PtYGe3 (I4mm, #107); DFT-PBEsol; phonon-limited resistivity at 300 K: 45.1 μΩ cm
LaBaI5 (C2/c, #15); DFT (r2SCAN); lattice constant a: 6.465 Å; lattice constant b: 22.36 Å; lattice constant c: 7.973 Å; density: 5.260 g/cm³; mean distance to the nearest neighbour: 3.345 Å; β of the conventional cell: 93.80 °
NbZr3O8 (P-43m, #215); DFT (r2SCAN); density: 6.181 g/cm³; mean distance to the nearest neighbour: 2.063 Å; lattice constant a: 5.103 Å; mean distance from the Nb site to its 4 nearest neighbours: 1.967 Å
InCd2PN4 (Pmn21, #31); DFT (r2SCAN); lowest optical phonon at the zone centre (negative if imaginary): 72.49 cm⁻¹
B5N3PAs (Imm2); hybrid DFT (HSE06) (remark: without LO-TO splitting); highest zone-center phonon frequency: 1067 cm-1
SnZr2 (I4/mcm, #140); DFT-PBEsol; elastic constant C33: 214.3 GPa; elastic constant C44: 93.02 GPa; Poisson's ratio (Hill average): 0.245; longitudinal speed of sound in a polycrystal: 5.209 km/s; transverse speed of sound in a polycrystal: 3.029 km/s; elastic Debye temperature: 356.0 K
Co4W2NbZrTa4 (Amm2, #38), -0.75% biaxial strain parallel to (001); r2SCAN+SOC; volume: 15.1 Å³/atom
SnTi (P63/mmc, #194); vdW-DF-C09 (remark: without LO-TO splitting); highest zone-center phonon frequency: 267 cm-1
ClF5 (Cmc21, #36); PET-OMAD-S+D3(BJ) (machine-learned potential) (remark: doubtful: it relaxed to a cell whose proportions differ from the given one's by over 8%; without LO-TO splitting); highest zone-center phonon frequency: 738 cm-1
Sn2ZrS2Se4 (P3m1, #156); rSCAN (remark: doubtful: it includes the strain energy of another functional's geometry); formation energy: -0.82 eV/atom
monoclinic AlNbO4 (C2/m); DFT (r2SCAN); volume: 11.7 Å³/atom
InBSb2 (P-4m2, #115); DFT (r2SCAN); volume: 25.8 Å³/atom